According to HSE06 on r2SCAN+rVV10 geometries, wurtzite GaN alloyed with Zn and Ta at 33.3% and 16.7% of the cation sites, respectively (0 GPa, Ga24Zn16Ta8N48 quasirandom supercell, single configuration) (remark: this method missed its lab check) has a theoretical bandgap energy (counting any defect levels) of 2.1 eV.
At the DD-PBE0 on r2SCAN+rVV10 geometries level, the Ruddlesden-Popper phase Sr3Ti2O7 with 2 Ba substituted for Sr in a cell of 2 formula units (most stable of the configurations tested, unstressed I4/mmm structure) (remark: not checked against measurements) shows a theoretical bandgap energy of 3.5 eV.